Simulation summary

We ran DFT-PBEsol on the AsInTeZn(11-20) surface (R3m) (thickness t = 10.7 Å) and found that its ionisation energy is 5.02 eV.
We ran DFT-r2SCAN on Sc3Rh2PdGa3 intermetallic (P31m) and found that its a is 7.190 Å and its unit-cell edge length c is 3.382 Å.
When a Bi substitutional on Zr in GeO5SrZr (C2/c) (substitution level 1/4) is calculated with DFT (LDA), the total magnetic moment per cell is 0.995 μB and the highest spin moment of any atom is 0.180 μB.
When ordered FeAsTe0.25Se0.75 (P1) is calculated with DFT-PBEsol, the alloy formation enthalpy from the P21/c parent compounds FeAsTe and FeAsSe is 18.02 meV per atom.
We ran DFT-r2SCAN on the (110) surface of Mn2FeAs (F-43m) (4.0 Å film) and found that its work function φ is 4.09 eV.
When an Au substitutional on Mo in molybdenum phosphide (MoP) (P3m1) (substitution level 1/18) is calculated with rev-vdW-DF2, the electronic DOS in a window of about ±0.4 eV centered on the Fermi energy is 0.396 states/eV per atom.
We ran DFT-HSE06 on stannite-type Cu2Se4SnZn and found that its calculated HOMO-LUMO energy gap ΔEHL is 0.630 eV.
When a two-dimensional (2D) nanosheet of ordered Zr0.5Ti0.5Se2 (C2/m) (1-layer-thick film) is calculated with DFT-r2SCAN, the E_vac − E_CBM is 5.44 eV.
When the (110) surface plane of IrCoCuAl intermetallic (F-43m) (thickness t = 6.2 Å) is calculated with optPBE-vdW, the magnetic moment per atom is 0.39 μB/atom.
We ran DFT-PBEsol on a slab cut parallel to the (110) plane of Sr2CaMg3 intermetallic (~9 Å thick, indexed on the ordered crystal's axes, outermost Ca replaced by Ba) and found that its mean nearest-neighbor separation is 3.434 Å, its thickness between the outermost atoms is 6.509 Å and its distance from a substituent to the closest unsubstituted atom of the slab is 3.542 Å.
When Y substituting for Zr in ZrNi2Si2 (I4/mmm) (1 in 5) is calculated with DFT-PBEsol, the electronic DOS in a window of about ±0.4 eV centered on the Fermi energy is 0.606 states/eV per atom.
When the (010) surface of La2NiAu2 (C2/m) (8.0 Å film) is calculated with AM05, the work function φ is 2.60 eV.
We ran DFT-PBEsol on strontium platinum arsenide (SrPtAs2) (Cmcm) and found that its formation energy from the elements is -0.84 eV atom⁻¹.
When a two-dimensional (2D) nanosheet of ordered PtSe1.5Te0.5 (Pm) (3 monolayers) is calculated with r2SCAN-L, the electronic DOS in a window of about ±0.2 eV centered on the Fermi energy is 0.186 states/eV per atom.
We ran PET-OMAD-S (machine-learned potential) on neutral antisite Ga on the Zr sublattice in LiZrPtGa intermetallic (F-43m) (32 atoms per supercell, pure elements as reference) and found that its defect formation enthalpy ΔHf is 1.14 eV.
When an Au substitutional on Hg in silver mercury aluminum telluride (AgHg2AlTe4) (I-42m) (substitution level 1/8) is calculated with DFT-HSE06, the calculated widest band gap in the vicinity of the Fermi level is 0.628 eV and the highest spin moment of any atom is 0.101 μB.